Simulation summary

When tetragonal nickel tantalate (NiTa2O6) in P4_2/mnm is calculated with HSEsol (remark: in its own antiferromagnetic order), the net magnetic moment μ is 0.00 μ_B/atom.